First-principles data

1. bare Mo(110), ordered monolayer of the phosphonic acid C2H7O3P (R-PO(OH)2 → RPO3H* + ½ H2, R = ethyl), 4.77 molecules per nm², 1 per cell: optB88-vdW on rev-vdW-DF2 geometries (remark: not checked against measurements; noisy by about 0.05 eV) bare-surface work function Φ_0 4.85 eV
2. Ru substituting for Al at the Σ9 (221)[1-10] symmetric tilt grain boundary in CsCl-type RuAl, one antisite atom per 0.80 nm²: r2SCAN meta-GGA (remark: not checked against measurements) E_seg at the most stable segregation site, relative to a substitutional site in bulk RuAl (negative if bound) -0.22 eV
3. BuNH2 adsorbed on bare W(110), coverage 0.88 per nm², intact: vdW-DF2 d_min(N_ads-W_surf) 2.40 Å
4. a-InGaZnO₄, Zn atom (neighbours O at 1.99, 2.01 and 2.01 Å; nearest metal Zn at 2.65 Å; 1.86 Å from the defect) with the most spin in its sphere at an O vacancy (charge +1; the missing O was bonded to 1 Ga and 3 Zn; nearest metals Zn at 1.8 Å, Zn at 1.9 Å, Zn at 2.6 Å, Ga at 3.0 Å and In at 3.4 Å): LAK on r2SCAN geometries (remark: a learned potential made the glass; this form is never the stable one in HSE06) N_s↑ − N_s↓ in the atom's PAW sphere 0.085 electrons, p-electron spin moment of the atom within its PAW sphere 0.066 electrons, atomic d spin population ρ_d within the PAW radius -0.007 electrons
5. HfO₂, polar orthorhombic Pca21 structure, O sublattice 3.12% vacant with no charge compensation, (001) film at 0% biaxial strain, Hf32O62 cell: r2SCAN+rVV10 (remark: not checked against measurements) mean strain-clamped static permittivity, electronic plus ionic 21.2, out-of-plane static relative permittivity of the film, strain-clamped 21.5, orientationally averaged ε_∞ 5.08, static dielectric constant along the long a axis at fixed strain 19.1, static relative permittivity ε_r along the b axis at constant strain 23.0, ε_cc(0) at fixed strain, c being the polar axis 21.5
6. the gas-phase dissociative ionization e⁻ + Hf(NH2)2 → Hf(NH2) + NH2⁺ + 2 e⁻: ωB97M-V//ωB97X-D3(BJ) (remark: not checked against measurements; the spin-orbit correction may lower a closed shell slightly too much) thermochemical threshold at 0 K 15.53 eV
7. gaseous Cu(SiH3)(dmap), dmap: 1-dimethylamino-2-propoxide: ωB97M-V//ωB97X-D3(BJ) ground-state spin degeneracy 2S+1 2
8. C at the Σ9 (221)[1-10] symmetric tilt grain boundary in fcc Cu, interstitial, 5.21 solute atoms per nm²: r2SCAN + Landauer transport (remark: this method missed its lab check on pure metals' clean boundaries) segregation-induced change in GB specific resistance 0.26 fΩ m², RA 0.508 fΩ m², R̄ 36.6 %, Landauer conductance per unit area 0.7213 ×10¹⁵ S/m²